intermetallic Ti4MoNi (110) [P4/mmm, no. 123], 4.4 Å thick layer / r²SCAN / work function φ 4.21 eV
intermetallic Mn3Ga4 (10-11) [R-3m, no. 166], 3.5 Å thick layer / r²SCAN / average distance from each atom to its closest neighbor 2.561 Å / geometric slab thickness excluding atomic radii 2.735 Å / shortest interatomic contact 2.525 Å
barium tantalum titanium oxide (Ba3Ta2TiO9) [P-3m1, no. 164] / HSE / formation energy per atom -3.06 eV/atom
titanium copper oxide (Ti3Cu2O) [P4_132, no. 213] / GGA-PBEsol / mean density of states in a window of roughly ±0.4 eV centred on E_F 0.921 states/eV per atom
Rb2TeCl2Br4 [I4/m, no. 87] / SCAN+rVV10 / hole effective mass (harmonic mean over directions) 1.398 m_0
ZrS3 (zirconium trisulfide) [P2_1/m, no. 11], calcium-on-zirconium substitution, site fraction 1/8 / rVV10 (remark: doubtful: the moment doesn't fit the electron count, so bands are partly filled on this k-mesh) / total spin magnetic moment of the cell 1.848 μ_B / maximum local spin moment 0.184 μ_B
MnCoSi2 [P4/mmm], neutral Co-on-Si antisite, 32-atom cell, from the pure elements / GGA-PBEsol / formation enthalpy 1.17 eV
V4PS8 [F-43m, no. 216] / mBEEF / mean density of states in a window of roughly ±0.4 eV centred on E_F 0.390 states/eV per atom / electron spin polarization in an energy window around E_F -59.18 % / maximum local spin moment 1.048 μ_B
indium tin oxide (In4Sn3O12) [P1, no. 1] / HSE / absorption edge at α = 10 μm⁻¹ 4.133 eV / spectral reflectance at 589 nm 11.31 % / real refractive index (589 nm) 2.013 / k (589 nm) 0.000 / real refractive index (193 nm) 2.135 / k (193 nm) 0.498
intermetallic HfNbMn2 (110) [Fm-3m, no. 225], 6.5 Å thick layer / HISS / magnetic moment 1.04 μB/atom
KLiO [Cmce] / HSE / computed energy band gap 4.00 eV
intermetallic IrCoPtAl (110) [P4mm, no. 99], 7.8 Å thick layer / HISS (remark: doubtful: it includes the strain energy of another functional's geometry) / surface formation energy 2.26 J m⁻²
vanadium gold sulfide (V2AuS4) [Imm2, no. 44], (100) face, 6.3 Å thick layer / r²SCAN / average distance from each atom to its closest neighbor 2.247 Å / geometric slab thickness excluding atomic radii 5.168 Å / shortest interatomic contact 2.135 Å
Sr8BiSb3O2 [Amm2] / r²SCAN (remark: doubtful: a reported test of magnetic order or of stability may not show what is said of it) / E_mix (ref. Sr4Bi2O and Sr4Sb2O, both I4/mmm) -0.763 meV atom⁻¹
intermetallic MgSc4Al5 (101) [P4/mmm, no. 123], 9.3 Å thick layer / GGA-PBEsol / surface formation energy 1.50 J m⁻²
LaPdSb2 [P4/nmm], (100) surface, 9.0 Å film / GGA-PBEsol / mean density of states in a window of roughly ±0.2 eV centred on E_F 0.709 states/eV per atom
NaH3O2 [Pbca], sheet, 2 layers / r2SCAN+D3(BJ)-ATM / CBM depth below vacuum 0.88 eV
intermetallic Ba2LaAg6, slab cut parallel to the (10-10) plane, approximately 7 Å in thickness, {11-20}-oriented in the parent hexagonal frame, gold in place of the outermost silver / WC (remark: doubtful) / mean density of states in a window of roughly ±0.2 eV centred on E_F 0.679 states/eV per atom
D024 Pt3Zr, hafnium-on-zirconium substitution (site 2 of 2), site fraction 1/8 / r²SCAN / mean density of states in a window of roughly ±0.4 eV centred on E_F 0.188 states/eV per atom
FeCl4 [Cmmm], neutral Fe interstitial, 30-atom cell, Cl-rich / r2SCAN+rVV10 (remark: doubtful) / formation enthalpy -1.18 eV
pyrite-type zinc peroxide (001), 9.8 Å thick layer / HSE12 / ionization potential (IP) 6.45 eV
MgCu2O3 [Pmmn], Sb substituting for Mg, 1 in 8 / r²SCAN / lattice parameter a 4.095 Å / b lattice parameter 9.469 Å / unit cell dimension c 3.152 Å / avg. dopant–NN distance (6 neighbors) 2.013 Å / per-atom volume change ΔV/V_0 2.241 %
GeSi3 [P3m1] / GFN1-xTB (tight binding) / computed maximum bandgap in the neighbourhood of the Fermi energy 0.381 eV / computed E_gap (HOMO-LUMO) 0.381 eV
intermetallic Sr2CaPt4Ga3 [C222, no. 21], gold-on-platinum substitution (site 3 of 3), site fraction 1/12 / HSE / mean density of states in a window of roughly ±0.4 eV centred on E_F 0.383 states/eV per atom
In5Al2As7 [I-4m2], Ti substituting for In (site 3 of 3), 1 in 10 / TASK / computed E_gap (HOMO-LUMO) 0.378 eV
Na2ZrCl6 (sodium zirconium chloride) [R-3, no. 148], 2D sheet, 1L nanosheet / rVV10 / cleavage energy 0.20 J m⁻²
intermetallic NbIrCo4 [F-43m, no. 216], neutral missing iridium atom, 24-atom supercell, elemental reference states / GGA-PBEsol / formation enthalpy 3.14 eV
Al3Ga3P2As4 [Pmm2, no. 25], silicon-on-arsenic substitution (next to 1 Al and 3 Ga), 6.25% Si-doped / SG4 / computed maximum bandgap in the neighbourhood of the Fermi energy 0.991 eV / computed E_gap (HOMO-LUMO) 0.000 eV
Pt4S3Te5 [P3m1, no. 156], neutral missing platinum atom (site 4 of 4), 36-atom supercell, elemental reference states / rVV10 / formation enthalpy 2.73 eV
Pu4BiSb3 [Pm-3m] / PBEsol+SOC / magnetic moment 2.34 μB/atom
intermetallic FePt3Cu2 [Cmmm, no. 65] / GGA-PBEsol (remark: without LO-TO splitting) / highest optical phonon frequency at Γ 248 cm-1
cadmium zinc selenide (Cd5Zn2Se7) [Cm, no. 8] / r2SCAN+D3(BJ) / computed maximum bandgap in the neighbourhood of the Fermi energy 1.089 eV / computed E_gap (HOMO-LUMO) 1.089 eV